Formula, Case, Method, Remark, Result
N interstitial near the SiO2/Si3N4 interface, "1.2 Å deep in the amorphous SiO2 measured from interface #1, number of bonds: 1 to N for charge +3 e, 3 to Si for charge -3 e", DFT-r2SCAN, one site in one model; includes a wider rearrangement of the stack; the defect moves or rebonds away from this site; not converged with the cell's size; its depth differs with its charge; the same calculation in HSE06 missed its lab check, transition level above valence band of amorphous Si3N4 (-1/-3) 1.97 eV
nitrogen vacancy (V_N) close to the interface between amorphous Al2O3 and amorphous Si3N4, "interface 2, depth 1.8 Å into a-Si3N4, 3 silicon neighbors", TASK, one site in one model; a metastable level in HSE06; the glass itself may hold the carrier; the same calculation in HSE06 missed its lab check, transition level above valence band of amorphous Si3N4 (+3/+2) 0.87 eV; transition level above valence band of amorphous Si3N4 (+2/+1) 0.12 eV